[r2SCAN+rVV10] +3.0% biaxially strained clean GaAs(110), reaction Ga(CH3)3(g) → Ga(CH3)2* + CH3* (dissociative adsorption; Ga(CH3)2 goes to the As atom and CH3 to the Ga atom) at two bonded surface atoms (bare Ga and bare As), lateral cell area of 1.44 nm² (remark: not checked against measurements): reactant adsorption energy (negative if bound) = -0.96 eV, product energy referenced to the separated reactants = -1.46 eV